DFT results

HISS run on Ge2 Nb1 Si4 W2 (I4mm, no. 107), (110) surface, 6.9 Å thin film (remark: doubtful: it includes the strain energy of another functional's geometry) finished: γ_surf = 2.4 J/m²
PBEsol run on Ag2 Be1 S4 Si1 (I4̄, no. 82), indium on the silicon site, 1/5 substitution finished: substitutional energy = 1.4 eV
r2SCAN run on L12 Ni3Fe (Pm-3m), (311) surface, 5.3 Å film finished: γ_surf = 2.7 J/m²
r2SCAN run on TaNb5 (F-43m) finished: volume = 19 Å³/atom
r2SCAN+rVV10+SOC run on Ta2W3Mo2 (C2/m), Hf substituting for Ta, 1 in 8 finished: density of states N(E) averaged over approximately EF ± 0.4 eV = 0.555 states/eV per atom
PBEsol run on Rh3 Sn1 (I4/mmm, no. 139) finished: density of states N(E) averaged over approximately EF ± 0.4 eV = 1.077 states/eV per atom
r2SCAN run on SrCo3Rh2P2 (Cm) finished: density of states N(E) averaged over approximately EF ± 0.4 eV = 0.875 states/eV per atom, GH = 75.57 GPa, VRH-averaged elastic modulus E = 193.8 GPa, SrRh₅P₂–SrCo₅P₂ mixing energy (Immm endmembers as reference) = 9.884 meV/atom, ν_VRH = 0.282, longitudinal wave velocity of the polycrystalline aggregate = 5.676 km s⁻¹
LDA run on Bi2 Br7 Cs1 (P1̄, no. 2), tin on the bismuth site (site 2 of 2), 1/8 substitution finished: theoretical largest gap near EF = 1.673 eV, theoretical energy of the lowest unoccupied state relative to the highest occupied state = 0.211 eV
AM05 run on Ti5TaAl2C4 (P-3m1) finished: density of states N(E) averaged over approximately EF ± 0.4 eV = 0.354 states/eV per atom
HSE06 run on perovskite calcium titanium trioxide (Pnma, no. 62) finished: theoretical largest gap near EF = 3.946 eV, theoretical energy of the lowest unoccupied state relative to the highest occupied state = 3.946 eV; vs lab value: band gap 3.5 eV (perovskite, approximate)
OFR2 run on Rh7 Ta1 (Fm3̄m, no. 225) finished: density of states N(E) averaged over approximately EF ± 0.4 eV = 1.044 states/eV per atom
r2SCAN run on Hf4NbVGe4 (P4/m) finished: density of states N(E) averaged over approximately EF ± 0.4 eV = 0.497 states/eV per atom, Hf₂NbGe₂–Hf₂VGe₂ mixing energy (P4/mbm endmembers as reference) = 4.379 meV/atom
HSE06 run on Sr2InNbO6 (P21/c), (010) surface, 8.6 Å film finished: CBM depth below vacuum = 2.8 eV
HSE06 run on N4 Nb1 Zr4 (I4/m, no. 87), (100) surface, 3.5 Å thin film (remark: doubtful: it includes the strain energy of another functional's geometry) finished: γ_surf = 2.2 J/m²
PET-OMAD-S (machine-learned potential) run on Al7 Ge1 Ti4 (C2, no. 5), intermediate pair configuration finished: pair interaction energy (negative = attractive) = 0.072 eV
PET-OMat-S (machine-learned potential) run on Pt2 Sc2 Se7 (Fd3̄m, no. 227) finished: bulk modulus B0 = 86 GPa